{"formula": "SiAl2", "sg": "P-3m1", "case": "(10-10) surface, 22.2 Å film", "xc": "DFT (PBE)", "surface energy [J/m2]": 0.82}
{"formula": "orthorhombic ordered GaAs₀.₅Sb₀.₅", "sg": "Pmc2₁", "case": "(010) slab, 14.6 Å slab", "xc": "PET-OMat-S (machine-learned potential)", "surface energy [J/m2]": 0.39}
{"formula": "cubic SrF2", "sg": "Fm-3m", "case": "(111) surface, 10.1 Å film", "experiment": "surface energy 0.43 J/m² (single crystal, (111) face, cleavage)", "xc": "PBEsol+D3(BJ)", "remark": "doubtful: it includes the strain energy of another functional's geometry", "surface energy [J/m2]": 0.60}
{"formula": "W2Mo3", "sg": "C2/m", "case": "(100) surface, 19.2 Å film", "xc": "DFT (PBE)", "remark": "doubtful: it includes the strain energy of another functional's geometry", "surface energy [J/m2]": 3.06}
{"formula": "Hf2Al3", "sg": "Fdd2", "case": "(100) surface, 4.7 Å film", "xc": "DFT (PBEsol)", "surface energy [J/m2]": 1.88}
{"formula": "hexagonal Mg₄PBr₅", "sg": "P-62m", "case": "(10-10) slab, 6.8 Å slab", "xc": "revPBE+D3(BJ)", "remark": "doubtful: it includes the strain energy of another functional's geometry", "surface energy [J/m2]": 0.26}
{"formula": "Co", "sg": "Fm-3m", "case": "(001) surface, 12.1 Å film", "experiment": "Co (Fm-3m): mean surface energy 2.282 J/m² (high temperature, near melting point)", "xc": "EAM (force field)", "surface energy [J/m2]": 2.47}
{"formula": "SnGeSeTe", "sg": "R3m", "case": "(11-20) surface, 8.3 Å film", "xc": "r2SCAN+rVV10", "remark": "doubtful: it includes the strain energy of another functional's geometry", "surface energy [J/m2]": 0.36}